Calculated properties

Pb3GeSSe2Te, sheet; SevenNet-l3i5 (machine-learned potential); E_mix (reference: Pb4SSe2Te and Ge4SSe2Te sheets of the same type) -9.967 meV per atom